DFT results

Q: What does r²SCAN give for GaMgSc (P63/mmc)?
A: The elastic modulus c11 is 143 GPa, the elastic modulus c12 is 51.3 GPa, the elastic modulus c13 is 19.9 GPa, the elastic modulus c33 is 159 GPa and the elastic modulus c44 is 44.7 GPa.

Q: What does r²SCAN give for Ce2PH2Cl (P-3m1)?
A: The distance between the nearest cerium and hydrogen atoms is 2.34 angstrom, the distance between the nearest cerium and phosphorus atoms is 2.94 angstrom and the distance between the nearest hydrogen and chlorine atoms is 2.99 angstrom.

Q: What does HSE06 give for C16H16O3 (P-1)?
A: The theoretical band gap is 4.5 eV.

Task: estimate the r²SCAN result for Cu4RuSc (F-43m).
Answer: dNN(Cu–Cu) 2.40 angstrom, distance between the nearest ruthenium and copper atoms 2.82 angstrom and distance between the nearest scandium and copper atoms 2.82 angstrom

Q: What does r²SCAN give for PdNiCaP2 (I-4m2)?
A: The imaginary part of the dielectric constant due to interband transitions at 3 eV is 12 and the imaginary part of the dielectric constant due to interband transitions at 5 eV is 6.5.

Q: What does r²SCAN give for DyMo6Se8 (R-3)?
A: The R at λ = 450 nm is 43 %, the R at λ = 550 nm is 44 %, the R at λ = 633 nm is 44 % and the R at λ = 650 nm is 44 %.

Q: What does r²SCAN give for Ru2CaSb2 (I4/mmm)?
A: The mean net atomic charge of Ca from Bader analysis is 1.46 e, the mean net atomic charge of Ru from Bader analysis is -0.59 e and the mean net atomic charge of Sb from Bader analysis is -0.14 e.

Q: What does r2SCAN+U+rVV10 give for CoPbRbCl5 (C2/c)?
A: The distance between the nearest cobalt and chlorine atoms is 2.28 angstrom, the distance between the nearest lead and chlorine atoms is 2.76 angstrom and the distance between the nearest rubidium and chlorine atoms is 3.13 angstrom.

Task: estimate the r²SCAN result for Ni7ScCa2P3 (I-4m2).
Answer: imaginary part of the dielectric constant due to interband transitions at 3 eV 10 and imaginary part of the dielectric constant due to interband transitions at 5 eV 6.6

Task: estimate the r2SCAN+U result for CrNiBiO5 (P-1).
Answer: saturation magnetisation μ_0M_s 0.11 T

Task: estimate the r2SCAN+rVV10 result for BaGa2UCl8 (Pmmm).
Answer: theoretical smallest direct gap 0.72 eV and theoretical band gap including spin-orbit coupling 0.52 eV

Q: What does r2SCAN+rVV10 give for ZrBi2S5 (Cmcm)?
A: The mean Bader atomic volume of bismuth is 22.2 Å^3, the mean Bader atomic volume of zirconium is 13.3 Å^3 and the mean Bader atomic volume of sulfur is 31.7 Å^3.

Q: What does r²SCAN give for RuPd2O6 (P42/mnm)?
A: The volume scaling exponent of the magnetic moment is -0.10 and the bulk modulus of elasticity is 227 GPa.

Q: What does r²SCAN give for SnSiP2O8 (C2/m)?
A: The mean Bader atomic volume of tin is 20.0 Å^3, the mean Bader atomic volume of silicon is 2.4 Å^3, the mean Bader atomic volume of phosphorus is 2.8 Å^3 and the mean Bader atomic volume of oxygen is 14.0 Å^3.

Task: estimate the r²SCAN result for Al3Au2Y (P6/mmm).
Answer: distance between the nearest gold and aluminum atoms 2.66 angstrom and distance between the nearest yttrium and gold atoms 3.17 angstrom

Q: What does r²SCAN give for Au2Ca6P (P21/c)?
A: The plasma energy ħω_p is 2.14 eV, the Fermi velocity vF (rms) is 3.60 ×10⁵ m/s, the bulk resistivity × electron mean free path is 41.1 ×10⁻¹⁶ Ω m², the lowest plasma frequency ωp is 1.86 eV, the maximum plasma frequency is 2.27 eV and the resistivity–mean free path product along the best axis is 36.8 ×10⁻¹⁶ Ω m².

Q: What does r2SCAN+rVV10 give for LaBi3 (I4/mmm)?
A: The imaginary part of the dielectric constant due to interband transitions at 3 eV is 13 and the imaginary part of the dielectric constant due to interband transitions at 5 eV is 5.9.

Q: What does HSE06 give for FeCuRb2Cl6 (Fm-3m)?
A: The theoretical smallest direct gap is 1.73 eV.

Q: What does r²SCAN give for KLiMgS2 (I-4m2)?
A: The ratio of bulk to shear moduli (K/G) is 2.30, the longitudinal sound velocity is 4.71 km s⁻¹, the transverse speed of sound is 2.47 km s⁻¹, the Debye sound velocity vD is 2.77 km s⁻¹, the ΘD is 293 K and the κph,min is 0.68 W/m-K.

Task: estimate the r2SCAN+U result for Cs2UBr5Cl (I4mm).
Answer: abs(CQ) for Cl 4.34 MHz and position of the highest-frequency peak in the chlorine NQR spectrum 2.17 MHz

Q: What does r²SCAN give for Pd7SnP2 (I4/mmm)?
A: The density of states at the Fermi level with spin-orbit coupling is 0.46 per eV per atom.

Task: estimate the r²SCAN result for IrRhNiZr (Pmmm).
Answer: volume 15 Å^3/atom

Q: What does r²SCAN give for CaMgPd2Ga2 (P-3m1)?
A: The reflectance trough wavelength is 430 nm and the R_min at the reflectivity dip is 35 %.

Q: What does r²SCAN give for PaH2Te (Pmmn)?
A: The volume is 16 Å^3/atom.